IrPtGe$_2$ (Pmn2$_1$), (100) surface, 9.1 Å film
functional: DFT (LDA)
surface energy γ: 1.94 J m⁻²

Cd$_4$As$_2$S (P3m1)
functional: DFT-PBEsol
mean atomic volume: 28.5 Å3/atom

fluorite-type CoSi$_2$, Zn-for-Co substitution, 1 in 8
functional: DFT-PBEsol
N(E) within ~0.4 eV of E$_F$: 0.240 states/eV per atom

monoclinic ordered In₀.₁₂₅Ga₀.₁₂₅Al₀.₇₅P₀.₇₅As₀.₂₅ (Cm, no. 8)
functional: DFT-PBE
remark: doubtful: it includes the strain energy of another functional's geometry
formation enthalpy: -0.51 eV per atom

CdTiCl6 (C2), sheet, 2 layers
functional: HSEsol
valence band maximum below the vacuum level: 8.74 eV

wurtzite SiC, N-for-C substitution, under +1.5% of biaxial strain in the (0001) plane, 1 in 18
functional: GFN1-xTB (tight binding)
theoretical largest E$_g$ near the Fermi energy: 2.568 eV
theoretical energy separation between the highest filled and lowest empty states: 0.000 eV
experiment: undoped SiC (2H, P63mc): band gap = 3.3 eV

CoNiAs$_2$ (Pnnm), (001) surface, 12.7 Å film
functional: DFT-PBE
surface energy γ: 1.03 J m⁻²

In$_3$Al$_2$P$_3$As$_2$ (Cm)
functional: PET-MAD-S 1.6 (machine-learned potential)
Hill-averaged shear modulus G$_H$: 33.99 GPa
Young's modulus (Voigt–Reuss–Hill average): 86.99 GPa
maximum phonon frequency at Γ (simulation cell): 412.5 cm^-1
isotropic Poisson ratio (VRH): 0.280
Vickers hardness (empirical model): 5.132 GPa
isotropic aggregate V$_P$: 5.056 km/s

alpha-B$_6$O
functional: DFT-r2SCAN
theoretical largest E$_g$ near the Fermi energy: 2.100 eV
theoretical energy separation between the highest filled and lowest empty states: 2.100 eV

wurtzite CuCl (P6$_3$mc), (11$\bar{2}$0) surface, 3.8 Å film
functional: DFT-PBE
EA: 3.23 eV

Cd2HgSTe2 (Imm2), (010) surface, 8.9 Å film
functional: DFT-PBEsol
valence band maximum below the vacuum level: 5.18 eV

Ge$_3$Si$_3$N$_8$ (Imm2)
functional: PET-OMat-S (machine-learned potential)
formation enthalpy: -0.47 eV per atom

LiPtIn$_2$ (Fm$\bar{3}$m), neutral Li antisite on the In site, 32-atom cell
functional: DFT-PBE
N(E) within ~0.4 eV of E$_F$: 0.268 states/eV per atom

Sb$_2$Te$_3$ (R$\bar{3}$m), 2D sheet, 2 layers
functional: RPBE+D3
EA: 4.13 eV

Ca, slab cut parallel to the (110) plane, about 10 Å thick, with Ba for the outermost Ca
functional: DFT-PBEsol
work function: 2.41 eV

SnSi$_2$ (Imm2), (010) surface, 18.6 Å film, hydrogen-capped
functional: DFT-PBEsol
EA: 3.98 eV

MnP-type NiSi (Pnma), (001) surface, 14.0 Å film
functional: DFT-PBEsol
N(E) within ~0.2 eV of E$_F$: 0.407 states/eV per atom

CrCo (P4/mmm), (110) surface, 6.9 Å film
functional: MEAM (force field)
surface energy γ: 1.90 J m⁻²

LiPF$_6$ (R$\bar{3}$), Nb-for-P substitution, 1 in 4
functional: DFT (LDA)
remark: doubtful: it includes the strain energy of another functional's geometry
energy of substitution: -3.01 eV

CoMoS$_2$Se$_2$ (Cm), 2D sheet, 2 layers
functional: DFT-PBE
work function: 4.83 eV

SrNi$_2$Ge$_2$ (I4/mmm), (101) surface, 11.5 Å film
functional: optB88-vdW
remark: doubtful: it includes the strain energy of another functional's geometry
surface energy γ: 1.12 J m⁻²

Ga$_2$TeSe (R3m), 2D sheet, 2 layers
functional: PBE+D3(BJ)
average nearest-neighbour interatomic distance: 2.518 Å
z$_{max}$ − z$_{min}$ of the atomic positions: 13.01 Å
mean layer spacing: 8.097 Å

WMo$_3$C$_4$ (Pmm2), neutral Mo monovacancy (site 1 of 2), 32-atom cell, from the pure elements
functional: DFT-PBE
defect formation energy: 6.00 eV

chalcopyrite AgGaS2 (I-42d)
functional: DFT-PBE
remark: doubtful: it includes the strain energy of another functional's geometry
formation enthalpy: -0.50 eV per atom
experiment: formation enthalpy = -302.8 kJ/mol (298 K, EMF)